Calculated properties

Crystal; Symmetry; Method; Remark; Result
monoclinic Sr6Si2NH; P21/c, monoclinic; HSE06; -; "calculated E_g (direct) 1.27 eV; calculated energy gap including spin-orbit interaction 1.27 eV"
Ga2Si2O7; C2/m; HSE06; -; "calculated E_g (direct) 5.74 eV; calculated energy gap including spin-orbit interaction 5.74 eV"
Rb3AcSb2O6; P-3m1; r2SCAN; -; "calculated E_g (direct) 3.71 eV; calculated energy gap including spin-orbit interaction 3.40 eV"
monoclinic MgNi2(SeO3)2Cl2; C2/m, monoclinic; r2SCAN+U; -; calculated E_g (direct) 3.58 eV
orthorhombic BaCu2Te2; Fddd, orthorhombic; HSE06; -; "calculated E_g (direct) 1.39 eV; calculated energy gap including spin-orbit interaction 1.25 eV; calculated lowest direct energy gap with spin–orbit effects 1.25 eV"
Ca2CmNbO6; Pc; HSE06; -; "calculated E_g (direct) 5.06 eV; calculated energy gap including spin-orbit interaction 4.34 eV"
monoclinic Tl4UO2(CO3)3; C2/c, monoclinic; r2SCAN; -; "calculated E_g (direct) 2.11 eV; calculated energy gap including spin-orbit interaction 1.93 eV"
triclinic Cd(SH)2; P-1, triclinic; HSE06; -; "calculated E_g (direct) 3.47 eV; calculated energy gap including spin-orbit interaction 3.47 eV"
rhombohedral TlLaSe2; R-3m, rhombohedral; r2SCAN+rVV10; -; "calculated E_g (direct) 2.52 eV; calculated energy gap including spin-orbit interaction 1.83 eV"
trigonal Sc2CI2; P-3m1, trigonal; HSE06; -; "calculated E_g (direct) 1.97 eV; calculated energy gap including spin-orbit interaction 0.39 eV; calculated lowest direct energy gap with spin–orbit effects 1.95 eV"
monoclinic CsPrP4O12; P21, monoclinic; HSE06; 4f levels left out; calculated E_g (direct) 7.18 eV
tetragonal Sr3Cu2O6; I4/mmm, tetragonal; HSE06; -; calculated E_g (direct) 1.11 eV
dolomite-type SrSn(BO3)2; -; GW (G₀W₀@r2SCAN); -; "calculated E_g (direct) 7.45 eV; Z_VBM 0.79; QP renormalization factor Z_CBM 0.85; calculated energy gap including spin-orbit interaction 6.93 eV; calculated lowest direct energy gap with spin–orbit effects 7.45 eV"
trigonal Na2Hf(PO4)2; P-3, trigonal; HSE06; -; "calculated E_g (direct) 6.92 eV; calculated energy gap including spin-orbit interaction 6.90 eV; calculated lowest direct energy gap with spin–orbit effects 6.90 eV"
RbCaScCl6; P-31c; HSE06; -; "calculated E_g (direct) 5.91 eV; calculated energy gap including spin-orbit interaction 5.90 eV"
triclinic C34H32N2O4; P-1, triclinic; HSE06; -; "calculated E_g (direct) 2.54 eV; calculated energy gap including spin-orbit interaction 2.54 eV"